[ωB97M-V//ωB97X-D3(BJ)] dissociative electron attachment to gas-phase BOI yielding BI⁻ + O (remark: not checked against measurements): thermodynamic threshold energy at 0 K = 7.99 eV
[B2GP-PLYP-D3(BJ)//ωB97X-D3(BJ)] dissociative electron attachment to gas-phase GeCl2Br yielding GeClBr⁻ + Cl (remark: not checked against measurements): thermodynamic threshold energy at 0 K = 0.45 eV
[PBE0-D3(BJ)//ωB97X-D3(BJ)] the gas-phase dissociative ionization e⁻ + Co(SiCl3)(CO) → Co(SiCl3)⁺ (rearranged) + CO + 2 e⁻ (remark: not checked against measurements; a ground state's spin is unsure): thermodynamic threshold energy at 0 K = 9.37 eV
[r2SCAN-D4//ωB97X-D3(BJ)] e + MoO2(OH) → OH + MoO2+ + 2e (dissociative ionization, gas phase) (remark: not checked against measurements): thermodynamic threshold energy at 0 K = 13.51 eV
[CCSD(T)//ωB97X-D3(BJ)] gas-phase ion-pair formation e⁻ + SbH2(NMe2) → SbH2⁻ + NMe2⁺ + e⁻ (remark: not checked against measurements; a ground state's spin is unsure; the ion is taken intact, though it has a lower isomer): thermodynamic threshold energy at 0 K = 9.69 eV
[B2GP-PLYP-D3(BJ)//ωB97X-D3(BJ)] gas-phase dissociative electron attachment e⁻ + GaCl2(OPh) → GaCl2⁻ + OPh (remark: not checked against measurements; spin-contaminated): thermodynamic threshold energy at 0 K = 0.14 eV
[r2SCAN-D4//ωB97X-D3(BJ)] gas-phase dissociative electron attachment e⁻ + Si(NHMe) → Si⁻ + NHMe (remark: not checked against measurements): thermodynamic threshold energy at 0 K = 2.52 eV
[PBE0-D3(BJ)//ωB97X-D3(BJ)] gas-phase dissociative electron attachment e⁻ + GeHMeCl2 → GeHCl2 + CH3⁻ (remark: not checked against measurements): thermodynamic threshold energy at 0 K = 3.36 eV
[PBE0-D3(BJ)//ωB97X-D3(BJ)] gas-phase dissociative electron attachment e⁻ + HfCp2F2 → HfCpF2 + Cp⁻ (remark: not checked against measurements): thermodynamic threshold energy at 0 K = 2.13 eV
[B2GP-PLYP-D3(BJ)//ωB97X-D3(BJ)] appearance of O⁺ from gaseous MnO3 under electron impact (co-products: MnO2 + 2 e⁻) (remark: not checked against measurements; the double hybrid and the other functionals disagree; spin-contaminated): thermodynamic threshold energy at 0 K = 20.04 eV
[PBE0-D3(BJ)//ωB97X-D3(BJ)] the gas-phase ion-pair formation e⁻ + PH2(NEt2) → PH(NEt2)⁺ + H⁻ + e⁻ (remark: not checked against measurements): thermodynamic threshold energy at 0 K = 8.96 eV
[CCSD(T)//ωB97X-D3(BJ)] electron-impact ion-pair formation from gas-phase MoOClBr giving MoClBr⁺ and O⁻ (remark: not checked against measurements; some of this molecule's thresholds have a large triples correction): thermodynamic threshold energy at 0 K = 13.91 eV
[B2GP-PLYP-D3(BJ)//ωB97X-D3(BJ)] gas-phase dissociative ionization e⁻ + CH3CF=CH2 → CH2=CF + CH3⁺ + 2 e⁻, parent molecule: 2-fluoropropene (remark: this method's mean absolute error is over its lab check's limit): thermodynamic threshold energy at 0 K = 14.26 eV
[r2SCAN-D4//ωB97X-D3(BJ)] EI fragmentation CdO + e⁻ → O⁺ + Cd + 2e⁻ in the gas phase (remark: not checked against measurements; the neutral has a lower form): thermodynamic threshold energy at 0 K = 14.78 eV
[B2GP-PLYP-D3(BJ)//ωB97X-D3(BJ)] dissociative electron attachment to gas-phase AlHF yielding AlH⁻ + F (remark: not checked against measurements): thermodynamic threshold energy at 0 K = 5.19 eV
[PBE0-D3(BJ)//ωB97X-D3(BJ)] CF2OH⁺ + F + 2e⁻ channel in electron ionization of gaseous CF3OH, parent molecule: trifluoromethanol: thermodynamic threshold energy at 0 K = 13.13 eV
[ωB97M-V//ωB97X-D3(BJ)] dissociative electron attachment to gas-phase C3F6 yielding F⁻ and CF2CFCF2, parent molecule: hexafluoropropene (remark: not checked against measurements): thermodynamic threshold energy at 0 K = 1.71 eV
[CCSD(T)//ωB97X-D3(BJ)] the gas-phase dissociative ionization e⁻ + HSO2 → SO2 + H⁺ + 2 e⁻ (remark: not checked against measurements): thermodynamic threshold energy at 0 K = 14.29 eV
[B2GP-PLYP-D3(BJ)//ωB97X-D3(BJ)] gas-phase dissociative ionization e⁻ + V(NMe2)2 → V(NMe2) + NMe2⁺ + 2 e⁻ (remark: not checked against measurements; a ground state's spin is unsure; the ion is taken intact, though it has a lower isomer): thermodynamic threshold energy at 0 K = 12.09 eV
[PBE0-D3(BJ)//ωB97X-D3(BJ)] reaction Rh(OAc)3(g) + e⁻ → Rh(OAc)2⁺(g) + OAc⁻(g) + e⁻ (remark: not checked against measurements; a ground state's spin is unsure): thermodynamic threshold energy at 0 K = 8.36 eV
[CCSD(T)//ωB97X-D3(BJ)] gas-phase dissociative electron attachment e⁻ + GaMe2(OH2) → GaMe2⁻ + H2O (remark: not checked against measurements): thermodynamic threshold energy at 0 K = -0.76 eV
[r2SCAN-D4//ωB97X-D3(BJ)] gas-phase ion-pair formation e⁻ + Mo(EtCp)(CO)2 → Mo(EtCp)(CO)⁻ + CO⁺ + e⁻ (remark: not checked against measurements; a ground state's spin is unsure): thermodynamic threshold energy at 0 K = 15.31 eV
[B2GP-PLYP-D3(BJ)//ωB97X-D3(BJ)] gas-phase dissociative ionization e⁻ + SiH3(NEt2) → SiH2(NEt2) + H⁺ + 2 e⁻ (remark: not checked against measurements): thermodynamic threshold energy at 0 K = 17.26 eV
[PBE0-D3(BJ)//ωB97X-D3(BJ)] gas-phase dissociative electron attachment e⁻ + W(OMe)4 → W(OMe)3⁻ + OCH3 (remark: not checked against measurements): thermodynamic threshold energy at 0 K = 3.70 eV